First-principles data

Al$_{3}$Ga$_{3}$NSb$_{5}$ (P3m1)
functional: PET-OMAD-S (machine-learned potential)
minimum optical phonon frequency ω$_{min}$ at the Γ point (imaginary modes negative): -99.63 cm⁻¹

Ni$_{5}$Ti (F$\bar{4}$3m)
functional: DFT (LDA)
minimum optical phonon frequency ω$_{min}$ at the Γ point (imaginary modes negative): 70.74 cm⁻¹